Calculated properties

Compound  Symmetry  Theory  Result
LiAg₄F₅  I4  r2SCAN+rVV10  density 7.16 g/cm³; energy above competing phases 18 meV/atom; cohesive energy 3.43 eV/atom
Ti₃TaN₂  Cmcm  r2SCAN+DMFT at 600 K  magnetic ions' share of the states at the poorer edge of the gap by DMFT, taken as 0 if there is no gap or a wide band sets it 0.00 %
ZrVMo  Imma  r2SCAN+DMFT at 600 K with a fixed double counting  magnetic ions' share of the states at the poorer edge of the gap by DMFT, taken as 0 if there is no gap or a wide band sets it 0.00 %
Y₂Ir₂Si  Immm  r²SCAN  formation energy -1.01 eV/atom